Compound; System; Theory; Magnetization integrated over the atomic spheres of the F at 6.27 fs [μB]; Magnetization integrated over the atomic spheres of the F at 13.78 fs [μB]; Magnetization integrated over the atomic spheres of the F at 22.68 fs [μB]; Magnetization integrated over the atomic spheres of the F at 33.18 fs [μB]; Magnetization integrated over the atomic spheres of the F at 46.68 fs [μB]; Magnetization integrated over the atomic spheres of the F at 63.18 fs [μB]
Si0.5Ge0.5(100)-(2×1), with one H on each dimer atom, then modified (added HF: 4.9 per nm²); recoil ejection of F from the surface, kick along the outward normal to the F atom, which has 1 F-Si bond to the surface and is outermost, 1.22 nm² cell at 0 K, one trajectory after a recoil of 7.923 eV; r2SCAN molecular dynamics; 0.00; 0.00; 0.00; 0.44; 0.51; 0.55